Computed values

Ag$_{3}$PS$_{3}$ (R3c) by r2SCAN meta-GGA => electron effective mass for density of states calculations 1.1 m0, conduction-band effective DOS at 300 K 2.8e+19 cm⁻³, energy distance from the lowest conduction band to the next 0.50 eV, effective hole mass 0.58 m0, valence-band density-of-states effective mass 0.62 m0, effective valence band density of states (300 K) 1.2e+19 cm⁻³
CsAg2CrCl8 (P-1) by r²SCAN+U+rVV10 => cesium electric field gradient (V$_{zz}$) 6.64 ×10²¹ V/m², EFG asymmetry (Cs) 0.31, magnitude of C$_{Q}$(Cs) 0.551 MHz, position of the highest-frequency peak in the cesium NQR spectrum 0.117 MHz, silver electric field gradient (V$_{zz}$) -5.25 ×10²¹ V/m², EFG asymmetry (Ag) 0.22
Mg2Ni2Al (C2/c) by r2SCAN meta-GGA => wavelength at the reflectance minimum 410 nm, reflectance at the dip 52 %
Tl$_{3}$Pr$_{2}$NdTe$_{6}$ (C2/m) by r²SCAN+rVV10 => average volume per atom 36.2 Å³/atom
VW$_{5}$Mo$_{6}$ (Immm) by r2SCAN meta-GGA => volume-normalized absorption cross section of a small nanosphere in water (400–700 nm) 9.9 μm²/μm³, volume-normalized absorption cross section of a small nanosphere in water (700–1350 nm) 4.4 μm²/μm³
Y$_{2}$Pd$_{2}$Sn (C2/c) by r2SCAN meta-GGA => average volume per atom 21.9 Å³/atom
Tl4SeClF (P21/m) by r²SCAN+rVV10 => average Bader volume of Tl 29.9 Å^3, average Bader volume of Se 33.0 Å^3, average Bader volume of Cl 31.5 Å^3, average Bader volume of F 14.3 Å^3
Hf$_{2}$ON$_{2}$ (P1) by r²SCAN shifted to the HSE06 gap => n(0) 2.49, ε$_{∞}$ 6.22, index of refraction at 589 nm 2.60, optical birefringence (λ → ∞) 0.025, Δn(589 nm) 0.030, reciprocal dispersive power 19